crystal  case  functional  remark  result
amorphous Al2O3 with 7.2 OH per 100 Å² of surface  reaction O-H* + MoCl5 → O-MoCl4* + HCl at a full inhibitor layer of hexafluoroacetylacetone (enol) (bound by Hhfac + OH* → C5HO2F6* + H2O; 2.7 per nm²), less one molecule per cell,, surface cell area 1.11 nm², p = 10 Pa  transition-state theory on HSE06-D3(BJ)//r²SCAN+rVV10  not checked against measurements; one patch of a glass that a learned potential made; the slab has a lower form; with estimated vibrations  log10 of the net rate per site in s⁻¹, ignoring competing reactions (250 °C) -0.2; log10 of the net rate per site in s⁻¹, ignoring competing reactions (400 °C) -0.6; log10 of the net rate per site in s⁻¹, ignoring competing reactions (550 °C) -0.8
bare Ru(0001)  reaction [C4H9S]* + HfCl4 → Cl* + [C4H9S]HfCl3 at a full inhibitor layer of butanethiol (bound by BuSH → C4H9S* + ½ H2; 5.7 per nm²), 1.57 nm² cell, gas at 10 Pa  transition-state theory on rev-vdW-DF2//r²SCAN+rVV10  not checked against measurements; from a constrained structure, not a true saddle; the separated products may be too high; the top may be a constrained point on the way into the layer; with estimated vibrations  log10 of the net rate per site in s⁻¹, ignoring competing reactions (150 °C) -28.0; log10 of the net rate per site in s⁻¹, ignoring competing reactions (250 °C) -22.6; log10 of the net rate per site in s⁻¹, ignoring competing reactions (350 °C) -18.9
methylated amorphous SiO2 (a model of SiOCH), with 2.8 Si-CH3 and 1.4 OH per nm²  reaction O-[C3H9Si]* + Ru(EtCp)(NC4H4) → O-Ru(NC4H4)* + [C3H9Si]EtCp (Ru(EtCp)(NC4H4) = (ethylcyclopentadienyl)(pyrrolyl)ruthenium) at a full inhibitor layer of (dimethylamino)trimethylsilane (bound by SiMe3(NMe2) + H* → SiC3H9* + C2H7N; 0.7 per nm²), 1.45 nm² cell, gas at 10 Pa  transition-state theory on HSE06-D3(BJ)//r²SCAN+rVV10  not checked against measurements; a higher saddle may lie on the way; from a constrained structure, not a true saddle; one patch of a glass that a learned potential made; the slab may have a lower form; with estimated vibrations  log10 of the net rate per site in s⁻¹, ignoring competing reactions (150 °C) -51.4; log10 of the net rate per site in s⁻¹, ignoring competing reactions (250 °C) -42.0; log10 of the net rate per site in s⁻¹, ignoring competing reactions (350 °C) -35.6
amorphous Si3N4 with surface densities of 4.3 NH2 and 4.3 NH per nm²  reaction [C11H19O2]* + Ru(tmm)(CO)3 → [C11H19O2]Ru(tmm)(CO)2* + CO (Ru(tmm)(CO)3 = tricarbonyl(trimethylenemethane)ruthenium) at a full inhibitor layer of 2,2,6,6-tetramethyl-3,5-heptanedione (enol) (bound by Hthd + NH2* → C11H19O2* + NH3; 1.7 per nm²), surface cell area 1.16 nm², p = 10 Pa  transition-state theory on rev-vdW-DF2//r²SCAN+rVV10  not checked against measurements; an unconfirmed saddle; its edge-sharing tetrahedra may be unusually reactive; one patch of a glass that a learned potential made; the slab has a lower form; with estimated vibrations  log10 of the net rate per site in s⁻¹, ignoring competing reactions (150 °C) -26.3; log10 of the net rate per site in s⁻¹, ignoring competing reactions (250 °C) -21.3; log10 of the net rate per site in s⁻¹, ignoring competing reactions (350 °C) -17.9
bare Mo(110)  reaction MoO2(acac)2 → C10H13MoO6* + H* (by C-H scission; MoO2(acac)2 = bis(acetylacetonato)dioxomolybdenum) at a full inhibitor layer of (dimethylamino)trimethylsilane (bound by SiMe3(NMe2) → SiC5H14N* + ½ H2; 2.0 per nm²), 1.54 nm² cell, gas at 10 Pa  transition-state theory on r²SCAN+rVV10  not checked against measurements; a higher saddle may lie on the way; an unconfirmed saddle; the inhibitors move aside, over an unknown barrier; with estimated vibrations  log10 of the net rate per site in s⁻¹, ignoring competing reactions (150 °C) 4.2; log10 of the net rate per site in s⁻¹, ignoring competing reactions (250 °C) 4.1; log10 of the net rate per site in s⁻¹, ignoring competing reactions (350 °C) 4.1
amorphous HfO2 with 6.7 OH per 100 Å² of surface  reaction Mo(C6H6)2 → Mo(C6H6)* + C6H6, surface cell area 1.19 nm², p = 10 Pa  transition-state theory on optB88-vdW//r²SCAN+rVV10  r2SCAN+rVV10 missed its lab check on sticking probabilities; a lower path may exist; a structure isn't fully relaxed; one patch of a glass that a learned potential made; the saddle covers only part of the step; the saddle may be that of another motion  log10 of the net rate per site in s⁻¹, ignoring competing reactions (150 °C) -6.4; log10 of the net rate per site in s⁻¹, ignoring competing reactions (250 °C) -4.2; log10 of the net rate per site in s⁻¹, ignoring competing reactions (350 °C) -3.4; log10 of the net rate per site in s⁻¹, ignoring competing reactions (450 °C) -2.9
clean TiN(100)  reaction C2H3O2* + H2O → AcOH + OH* at a full inhibitor layer of acetic acid (bound by AcOH → C2H3O2* + ½ H2; 5.6 per nm²), surface cell area 1.78 nm², p = 10 Pa  transition-state theory on optB88-vdW//r²SCAN+rVV10  r2SCAN+rVV10 missed its lab check on layers' densities and losses; a higher saddle may lie on the way; the saddle may be that of another motion; the top comes before the co-reactant splits  log10 of the net rate per site in s⁻¹, ignoring competing reactions (150 °C) -11.7; log10 of the net rate per site in s⁻¹, ignoring competing reactions (250 °C) -8.3; log10 of the net rate per site in s⁻¹, ignoring competing reactions (350 °C) -6.0; log10 of the net rate per site in s⁻¹, ignoring competing reactions (450 °C) -4.4
bare W(110)  reaction HfCp2Cl2 → C10H9Cl2Hf* + H* (by C-H scission; HfCp2Cl2 = dichlorobis(cyclopentadienyl)hafnium) at a full inhibitor layer of acetylacetone (enol) (bound by Hacac → C5H7O2* + ½ H2; 2.7 per nm²), 1.48 nm² cell, gas at 10 Pa  transition-state theory on r²SCAN+rVV10  not checked against measurements; assumes that the H is carried off; with estimated vibrations  log10 of the net rate per site in s⁻¹, ignoring competing reactions (150 °C) -28.2; log10 of the net rate per site in s⁻¹, ignoring competing reactions (250 °C) -23.2; log10 of the net rate per site in s⁻¹, ignoring competing reactions (350 °C) -19.7
bare Cu(111)  reaction HfI4 → HfI3* + I* at a full inhibitor layer of 3-hexyne (bound by hexyne → C6H9* + ½ H2; 2.7 per nm²), less one molecule per cell,, 1.48 nm² cell, gas at 10 Pa  transition-state theory on rev-vdW-DF2//r²SCAN+rVV10  not checked against measurements; the inhibitors move aside, over an unknown barrier; with estimated vibrations  log10 of the net rate per site in s⁻¹, ignoring competing reactions (150 °C) 3.4; log10 of the net rate per site in s⁻¹, ignoring competing reactions (250 °C) 3.0; log10 of the net rate per site in s⁻¹, ignoring competing reactions (350 °C) 2.7